Calculated properties

## gaseous Co(CO)2(NO)(NH3), name: amminedicarbonyl(nitrosyl)cobalt
ωB97X-D3(BJ) results
θ(N–Co–N): 111 deg

## H<sub>2</sub>_ad → 2 H_ad on Ir(111) with a preadsorbed I layer of 6.8 atoms nm⁻², 1.03 nm² cell
RPBE//rev-vdW-DF2 results
remark: getting through the layer probably has a higher barrier; no saddle was found on the path
E<sub>max</sub>(proposed path) − E(separately adsorbed products): 0.17 eV
E<sub>a</sub>,app along the proposed path (gas-phase reactant as reference): 0.47 eV

## single gas-phase pair of neutral Sr and Y atoms, lowest electronic state found, classical scattering by the repulsive part of the potential, by centre-of-mass energy
scalar-relativistic r2SCAN results
remark: not checked against measurements
σ<sub>MT</sub>(E = 100 eV): 5.16 Å²
σ<sub>MT</sub>(E = 300 eV): 3.13 Å²
σ<sub>MT</sub>(E = 1000 eV): 1.62 Å²
σ<sub>MT</sub>(E = 3000 eV): 0.840 Å²

## indium gallium oxide (amorphous, 1 In per 1 Ga), In atom (bonded to 5 O; to 6 O without the defect; 2.72 Å from the defect) at an O vacancy (charge 0; the missing O was bonded to 2 In and 1 Ga; nearest metals Ga at 1.5 Å, In at 1.7 Å, In at 2.7 Å, Ga at 3.1 Å and Ga at 3.2 Å)
LAK on r2SCAN geometries results
remark: such values missed their lab check, which had only other elements; a learned potential made the glass
C_Q(¹¹⁵In): 332 MHz

## amorphous InGaZnO<sub>4</sub> with a low mass density of 5.24 g cm⁻³, Ga atom (bonded to 5 O; 3.92 Å from the defect) at interstitial H (charge -1; as H on metal; nearest metals Zn at 1.7 Å, Zn at 1.8 Å, In at 3.1 Å, In at 3.4 Å and Zn at 3.7 Å)
DFT-r2SCAN results
remark: such values missed their lab check; a learned potential made the glass; the structure isn't a minimum in HSE06; usually not the lowest form at this charge; includes a lasting rearrangement of the glass
nuclear quadrupole coupling constant C_Q of ⁷¹Ga: -14.6 MHz
η (EFG): 0.73

## bare monoclinic ZrO2(-111), top Zr atom (originally bonded to 6 O) carrying 1 hfac (the surface has 1 H on its O atoms), 1.33 nm² cell
r2SCAN+rVV10 results
q<sub>Bader</sub>(Zr): 2.73 e
total Bader charge on the ligands: -0.83 e
outward displacement Δz of the zirconium atom: 0.05 Å
shortest Zr-surface bond distance, d<sub>min</sub>: 2.07 Å
remaining back-bond count of the Zr atom to the surface: 6

## wurtzite aluminum nitride [P6<sub>3</sub>mc], Al-site B neighboring an Al monovacancy, charge 0, spin 3/2, about C1 symmetry, nucleus: B with 4 N at 1.59 to 1.67 Å, part of the defect, 1.59 Å from the atom with the most spin
DD-PBE0 on HSE06 geometries results
¹¹B Fermi contact term A<sub>iso</sub>: -7.59 MHz
dipolar hyperfine coupling T of ¹¹B (A∥ = a<sub>iso</sub> + 2T): 0.89 MHz
¹¹B quadrupolar coupling constant C<sub>Q</sub>: -0.33 MHz
Voronoi spin population of the atom: -0.011 electrons

## the gas-phase reaction SnF2(OH)2 → SnF2(OH) + OH
PBE0-D3(BJ) results
R(Sn-O_LG) in the reactant, LG = leaving group: 1.924 Å
overall Wiberg-Mayer bond order between the leaving ligand and the rest of the complex: 0.81
relaxed force constant of the bond that breaks: 378 N/m
total Bader charge of the departing ligand in the reactant complex: -0.58 e
electronic dissociation energy to frozen fragments: 366 kJ mol⁻¹